| formula | symmetry | system | method | remark | result |
|---|---|---|---|---|---|
| Ti at the Rh(111)/N-terminated wurtzite AlN(000-1) coincidence interface | - | area per solute 0.75 nm², supercell with 4:3 surface cells, rotation angle 30°, in-plane strains in AlN of -0.1% and -0.1% | r²SCAN | not checked against measurements; an idealized interface, with no sites tried inside the AlN | E_seg at the most favorable segregation site, relative to a substitutional site in bulk Rh (negative if bound) -0.98 eV |
| I-doped CdTe (F-43m, 4.5×10²⁰ cm⁻³, 3.12% of Te sites substituted) | - | periodic impurity array (q = 0), undoped r2SCAN+rVV10 latt. params., w/o SOC | r²SCAN | the same calculation in HSE06 missed its lab check; the sampled k-points may miss some valleys | εF − εv 2.202 eV; increase in the optical gap ΔEg,opt 1.100 eV; optical effective mass of electrons m*_opt 0.364 m_e; ħω_p 1.31 eV |
| SiH3(NEt2) adsorbed on Si(111), with one H on each top Si atom | - | non-dissociative adsorption, θ = 0.87 nm⁻² | ωB97M-V//r2SCAN+rVV10 | not checked against measurements | energy of adsorption, negative when adsorption is favorable -0.48 eV |
| cubic AsGa | No. 216 | Sn substituting for Ga at the Ga-core Lomer edge dislocation, Burgers vector 1/2⟨110⟩, line along ⟨110⟩, glide plane (001), core structure: 5/7 ring, one defect per 16.0 Å of line | HSE06 on r2SCAN geometries | not checked against measurements; the crystal between the cell's cores is strongly sheared | ground-state charge of the core-segregated defect, Fermi level 47% of the gap above the valence band edge 1 e; equilibrium charge state q in the bulk for EF = E_VBM + 47% of Eg 1 e |
| bixbyite O3Y2 | - | vanadium incorporated on the Y sublattice, Y site in a shell of 6 O, mean radius 2.28 Å, charge states +2 and +1 with net moments of 0 μB and 1 μB respectively | HSE | the host also self-traps holes; such values missed their lab check | full width at half maximum of the emission band at 0 K for hole capture at charge +1 0.48 eV |
| amorphous multicomponent oxide with In, Ga and Zn cations in a mole ratio of 2:1:3 | - | O atom (neighbours Zn at 1.97 Å (which has 4 O), In at 2.03 Å (5 O), In at 2.13 Å (6 O)), defect-free, melt-quenched sample 6, broadened by 1 eV, energy scale aligned to the experimental peak of ZnO | r2SCAN with half a core hole | not checked against measurements; a learned potential made the glass | absolute height of the 1st of 2 peaks in the oxygen K-edge absorption spectrum 1.20 Mb; O K-edge XAS peak cross-section (peak 2 of 2) 0.74 Mb |
| gas-phase ligand exchange Ir(EtCp)(CO)2 + AlH3 → IrH(CO)2 + AlH2(EtCp) | - | - | ωB97M-V//ωB97X-D3(BJ) | not checked against measurements | ΔrH(298 K) 117.5 kJ/mol; Gibbs free energy of the products relative to the reactants at 100 °C and 1 bar 100.0 kJ/mol; Gibbs free energy of the products relative to the reactants at 200 °C and 1 bar 94.7 kJ/mol; Gibbs free energy of the products relative to the reactants at 300 °C and 1 bar 89.3 kJ/mol; Gibbs free energy of the products relative to the reactants at 400 °C and 1 bar 83.8 kJ/mol |
| cubic BN | - | Si_{B}-V_{B} complex, charge -2, Cs symmetry, atom: the defect's Si, with 4 N as neighbours | r²SCAN | - | largest wavenumber from the one-atom partial Hessian (rest of the lattice frozen) 787 cm^-1; second-highest vibrational wavenumber from the single-atom partial Hessian (all other atoms frozen) 679 cm^-1; lowest vibrational wavenumber from the single-atom partial Hessian (all other atoms frozen) 581 cm^-1 |